Computed values

Sc₄In₂AlN₇ (scandium indium aluminum nitride) (Cm), neutral vacancy on the Sc sublattice (site 4 of 4), relative to the pure elements, supercell of 42 atoms
functional: r2SCAN+D3(BJ)-ATM
formation energy: 9.77 eV